Computed values

nickel bismuth telluride NiBiTe in Pmn21, #31
functional: GGA-PBEsol
Debye temperature ΘD from the average sound velocity: 228.1 K

CsAcSeS in P2/m, #10
functional: r2SCAN+D3(BJ)-ATM
maximum zone-centre phonon frequency ω_max of the modelled cell: 220.2 cm-1
ΔE_mix vs. R-3m CsAcS2 and R-3m CsAcSe2: 8.695 meV per atom